With transition-state theory on rev-vdW-DF2//r²SCAN+rVV10, we obtain for MoCl5 adsorbed on a full inhibitor layer of pivalic acid (bound by tBuCOOH + OH* → C5H9O2* + H2O; 3.6 per nm²) on a-Al$_2$O$_3$ with a surface OH coverage of 7.2 per nm² (10 Pa gas pressure, 1.11 nm² cell) (remark: not checked against measurements; one patch of a glass that a learned potential made; the slab has a lower form; with estimated vibrations) a log10 of the equilibrium fractional coverage by the intact molecule, ignoring reactions (400 °C) of -10.8.